PET-OMAD-S (machine-learned potential) gives a (100) slab of Te$_2$Y [P4/nmm, tetragonal] (19.7-Å-thick slab) a surface energy of 0.46 J/m².

r2SCAN meta-GGA predicts that a (110) slab of Be$_2$SeTe [I$\bar{4}$2d, tetragonal] (11.4-Å-thick slab) has an electron affinity χ of 3.40 eV.

HSE12s predicts that Ag4Cl2IBr [I-4] has a cell volume per atom of 30.6 Å³/atom.

r2SCAN meta-GGA predicts that a B-for-C substitution in CGaTi$_2$ [R3m, rhombohedral] (1 out of 7) has a substitution energy E$_{sub}$ of 1.51 eV.

r2SCAN meta-GGA predicts that a (11$\bar{2}$0) slab of CoFeMn$_2$ [R3m, rhombohedral] (7.3-Å-thick slab) has a magnetic moment per atom of 3.14 μB per atom.

DFT-LDA predicts that Cu$_2$O$_4$ScY [P$\bar{3}$m1, trigonal] (remark: doubtful) has a hole effective mass (harmonic mean over directions) of 1.930 m_0.

HSE12 gives a (110) slab of Fe$_4$Pd$_5$ [I4/mmm, tetragonal] (11.3-Å-thick slab) a calculated VBM–CBM gap of 0.00 eV.

r2SCAN meta-GGA gives the (010) surface of InSn3Bi [P21/m] (8.0 Å film) (remark: doubtful: the cells may differ in a second way, such as a distortion that only some of them made, so their differences needn't come from the stated change) a work function of 4.16 eV.

r2SCAN+SOC predicts that CaCs$_2$S$_2$Se$_2$Zn$_2$ [C2/m, monoclinic] (remark: doubtful) has a hole effective mass (harmonic mean over directions) of 0.760 m_0.

r2SCAN meta-GGA predicts that an O-for-S substitution in Pt$_2$SSe [P$\bar{4}$m2, tetragonal] (1 out of 8) has a unit cell dimension a of 3.557 Å, a unit-cell edge length c of 6.231 Å, a mean distance between the dopant and its 4 nearest neighbours of 2.221 Å and a change in cell volume per atom of -2.031 %.

r2SCAN+D3(BJ) gives a Cl-for-S substitution (site 3 of 5) in Hf$_4$NbS$_{10}$ [C2/m, monoclinic] (1 out of 30) (remark: doubtful: the cells may differ in a second way, such as a distortion that only some of them made, so their differences needn't come from the stated change) a substitution energy E$_{sub}$ of -0.45 eV.

r2SCAN meta-GGA predicts that a Sn-for-Ti substitution in a sheet of Se$_8$Ti$_3$Zr (1 out of 9) has a unit cell dimension a of 7.311 Å, a separation of the outermost nuclei along the surface normal of 3.179 Å, a mean distance between the dopant and its 6 nearest neighbours of 2.703 Å and an areal strain based on area per atom of 1.537 %.

r2SCAN+SOC gives a (101) slab of MoPt [P4/mmm, tetragonal] (6.8-Å-thick slab) a work function of 5.16 eV.

r2SCAN meta-GGA gives a Ge-for-Nb substitution in KNbO$_3$ [P4mm, tetragonal] (1 out of 8) a calculated largest E$_g$ near the Fermi energy of 2.191 eV and a calculated HOMO-LUMO gap of 0.000 eV.

DFT (PBEsol) predicts that Al$_{12}$Ni [Im$\bar{3}$, cubic] has a lowest zone-center optical phonon frequency (negative if imaginary) of 115.2 cm-1.

BEEF-vdW gives a Zn-for-Ga substitution in AlGaTe$_2$ [P$\bar{6}$m2, hexagonal] (1 out of 8) (remark: doubtful: it includes the strain energy of another functional's geometry) a substitution energy E$_{sub}$ of 0.39 eV.

DFT (PBEsol) predicts that a (010) slab of AgCs$_2$S$_4$V [Fddd, orthorhombic] (7.0-Å-thick slab) has a surface energy of 0.19 J/m².

DFT (PBEsol) predicts that LiNaSSe$_3$V$_2$ [C2/m, monoclinic] (remark: doubtful: the gap is so narrow that the bands may be inverted) has a hole effective mass (harmonic mean over directions) of 1.188 m_0.

DFT (PBEsol) gives the (100) surface of Fe2Pt2PdNi2 [C2/m] (8.1 Å film) a magnetic moment per atom of 1.22 μB per atom.

DFT-LDA predicts that Cu$_2$InSn [Pmc2$_1$, orthorhombic] has a density of electronic states g(E) within roughly 0.4 eV on either side of the Fermi level of 0.333 states/eV per atom.

AM05 gives an Os-for-Ru substitution in TiSi2-type Al$_2$Ru (1 out of 8) (remark: doubtful: it includes the strain energy of another functional's geometry) a substitution energy E$_{sub}$ of 0.42 eV.

TASK gives CaSnSr [F$\bar{4}$3m, cubic] (remark: doubtful) a hole effective mass (harmonic mean over directions) of 1.415 m_0.

r2SCAN+D3(BJ) gives Te$_8$TiVZr$_2$ [C2/m, monoclinic] a mean nearest-neighbour (NN) distance of zirconium for a coordination number of 6 of 2.883 Å.

rSCAN predicts that a (11$\bar{2}$0) slab of CrRbSe$_2$ [P$\bar{3}$m1, trigonal] (7.6-Å-thick slab) (remark: doubtful: it includes the strain energy of another functional's geometry) has a surface energy of 0.45 J/m².